Calculations on ZnRu₃V₂ (P4/mmm) with GGA-PBEsol yield a minimum optical phonon frequency ω_min at the Γ point (imaginary modes negative) of 118.1 cm⁻¹, a basal-plane resistivity due to electron-phonon scattering at 300 K of 25.91 uOhm cm, a c-axis electron-phonon resistivity at 300 K of 136.9 uOhm cm, an electron-phonon coupling parameter of 0.607 and an electronic MFP λ_e (T = 300 K) of 11.33 nm.